{"formula": "LuMoO4(OH)", "sg": "C2/c", "xc": "r²SCAN", "magnetization M [μB/atom]": 0.00}
{"formula": "LiPd2F6", "sg": "C2/c, monoclinic", "xc": "r²SCAN", "site magnetic moment (max.) [μB]": 1.31, "magnetic polarization J [T]": 0.00, "energy gain of the FM state over the most stable alternative spin configuration [meV per magnetic atom]": -49}